First-principles data

* TlY2Cl7 [P1, triclinic]: DFT-HSE06 calculated E_g 5.44 eV
* AgInTe2 [I-42d, tetragonal]: DFT-HSE06 calculated minimum direct band gap 0.99 eV; vs lab value: smallest direct gap = 1.12 eV (300 K, absorption)
* Cu6VO8Br [Fm-3m, cubic]: DFT-r2SCAN density 5.84 g cm⁻³, energy above the lowest-energy combination of other phases 44 meV/atom, cohesive energy 4.33 eV per atom, DOS at E_F 0.36 per eV per atom
* CsCuScSe3 [Cmcm, orthorhombic]: r2SCAN+rVV10 density 5.03 g cm⁻³, energy above the lowest-energy combination of other phases 12 meV/atom, cohesive energy 4.19 eV per atom, DOS at E_F 0.69 per eV per atom
* Li3AuS2 [Ibam]: DFT-r2SCAN K_0 42 GPa
* VOBr [R-3m, rhombohedral]: r2SCAN+U (remark: the magnetic order is undecided) magnetic moment per atom 0.67 μB/atom
* Y2CI2 [R-3m]: r2SCAN+rVV10 V/N 26.9 Å³/atom
* LiBePO4 [I-4]: an optimally tuned hybrid (PBE-based) calculated E_g^dir − E_g (optimally tuned hybrid) 0.49 eV, tuned SR EXX fraction 37.5 %, spread of the Wannier function used for tuning 1.49 Å²